First-principles data

the reaction CH2CH* → CH2C* + H* on Al-terminated Ni2Al3(10-11) by rev-vdW-DF2 (remark: this method missed its lab check) -> activation barrier relative to the adsorbed reactant 0.75 eV
amorphous phase of In-Ga-Zn-O with 3:2:1 cation stoichiometry, O atom (bonded to 2 In and 2 Ga; 3.73 Å from the defect) at an O vacancy holding one H (charge +1; as H on metal; the missing O was bonded to 2 In, 1 Ga and 1 Zn; nearest metals In at 2.0 Å, In at 2.1 Å, Ga at 2.7 Å, Zn at 2.9 Å and Zn at 3.0 Å) by LAK on r²SCAN geometries (remark: such values missed their lab check; a learned potential made the glass) -> nuclear quadrupole coupling constant C_Q of ¹⁷O 2.06 MHz
cubic boron nitride, fluorine at an interstitial site (F_i), defect charge of -1 by HSE06 (partly with r²SCAN force constants) + T-matrix (remark: not checked against measurements; the defect's scattering is probably a little low; a charged defect's resonance can depend on the cell's size) -> minimum resonant phonon-scattering frequency, sharp or broad, from the phase shifts δ(ω) 8.2 THz
4H-SiC [P63mc], Se on C's site, 4H polytype, charge +1, spin 1/2, on the hexagonal site of C, about Cs symmetry, nucleus: Si with 4 C at 1.87 to 1.90 Å, 3.14 Å from the atom with the most spin, mean of 2 alike by PBEsol on HSE06 geometries -> spin-up minus spin-down electron count in the atom's Voronoi cell 0.015 electrons
hexagonal tungsten carbide [P-6m2, #187], random distribution of Mo on the W sublattice, W-site fraction 24%, overall site fraction 11.8/100 by DFT-PBEsol -> typical Mo–Mo nearest-neighbor distance 2.85 angstrom, typical d_NN(Mo→W) 2.82 angstrom, typical d_NN(Mo→C) 2.19 angstrom, typical W–W nearest-neighbor distance 2.83 angstrom, typical d_NN(W→C) 2.18 angstrom, typical C–C nearest-neighbor distance 2.82 angstrom
TiAlN2 [I41/amd], interstitial Re, an ordered alloy by DFT-r2SCAN -> QTAIM atomic charge q(Re) -0.43 e, μ(Re) 0 μB, relaxation volume 28.5 Å3, shortest rhenium-nitrogen distance 1.91 angstrom, shortest rhenium-aluminum distance 2.17 angstrom, shortest rhenium-titanium distance 2.34 angstrom
TS4 of Ge-O bond breaking in Ge(OH)F2-OGe(OH)3 (GeO2 cluster model) by the HF2⁻ anion in water, 3 further explicit waters, etchant at 1 mol/L, associative path; at this point: Ge-F forms and H transfer by ωB97M-V/SMD//B3LYP-D4 -> Wiberg bond index of the Ge–O bond to the leaving group 0.70, IAO partial charge of the central Ge 1.82 e, q_IAO(leaving O) -0.94 e, Wiberg bond index (WBI) for the incipient Ge–F bond 0.11
interstitial O near the interface of SiO2 on 4H-SiC(11-20), 7.4 Å into the 4H-SiC from interface 2, bonded to 1 C + 1 Si at charge 0, bonded to 4 Si at charge -2 by DFT-r2SCAN (remark: one site in one model; shallow levels aren't counted) -> q(E_F = E_VBM), 4H-SiC 0.00 e, equilibrium charge state at E_F = E_C in 4H-SiC -2 e
NbAl3 [I4/mmm], D022 structure, in shear on (110) along [1-11], other stresses relaxed by DFT-PBEsol -> shear stress (true) at 21% applied shear strain 14.9 GPa, shear stress (true) at 24.5% applied shear strain 14.7 GPa, shear stress (true) at 28% applied shear strain 2.48 GPa
the gas-phase oxygen transfer Rh(hfac)(CO)2 + N2O → RhO(hfac)(CO)2 + N2, hfac: hexafluoroacetylacetonate by ωB97X-D3(BJ) (remark: a species has a lower, rearranged form) -> molar reaction entropy Δ_rS at T = 298 K and p = 1 bar 35.7 J/(mol K), change in zero-point energy on reaction -16.0 kJ/mol
P21/c Hf0.5Zr0.5O2 co-doped with 3.12% Sc on the cation sublattice and 1.56% H on the anion sublattice, zero stress, one Zr16Hf15ScO63H special quasirandom structure (SQS) by r²SCAN+rVV10 (remark: not checked against measurements) -> K_VRH 185 GPa, Hill average of the shear modulus, μ_H 97 GPa
Ta-for-Al substitution at the coincidence-site-lattice interface of NiAl(110) with O-terminated α-quartz SiO2(0001), substituting at the most open Al lattice site, areal density one solute per 1.74 nm², 15:8 cell matching, rotation angle 30°, SiO2 in-plane strains of 2.9% and 0.8% by DFT-r2SCAN (remark: not checked against measurements; an idealized interface, with no sites tried inside the SiO2; the partner has distorted) -> impurity segregation energy with respect to a substitutional lattice site in bulk NiAl (negative if bound) -0.30 eV
the reaction Ru(chd)(CO)3* → Ru(CO)3* + chd* on Ru(10-15) precovered with 11.8 H per nm², 1.69 nm² cell, chd: 1,3-cyclohexadiene by r²SCAN+rVV10//rev-vdW-DF2 (remark: the same calculation in rev-vdW-DF2 missed its lab check on clean surfaces' barriers; DFT didn't follow the whole path) -> transition-state energy referenced to the vapour-phase reactant -1.64 eV
single Co adatom on a freestanding 1T-SnS2 monolayer by r²SCAN+rVV10 (remark: the adatom has sunk in, nearly as a split interstitial; not checked against measurements) -> binding energy of the free neutral atom to the sheet (positive if bound) 4.00 eV
atomic I adsorbed on Co/Si-terminated CoSi(100) precovered with 20.5 Co per nm², 1.17 nm² cell by rev-vdW-DF2 (remark: this method missed its lab check on clean surfaces) -> E_ads (negative if bound) -3.32 eV, adsorption energy relative to that on the clean surface (positive = destabilized) -0.61 eV
sapphire (alumina), gallium–gallium defect pair (Ga_Al–Ga_Al), charge +1, spin 1/2, about C1 symmetry, nucleus: Al with 6 O at 1.82 to 1.99 Å, 1.86 Å from the atom with the most spin by r²SCAN on HSE06 geometries -> aluminum-27 nuclear quadrupole coupling eQV_zz/h -2.83 MHz, spin-up minus spin-down electron count in the atom's Voronoi cell -0.007 electrons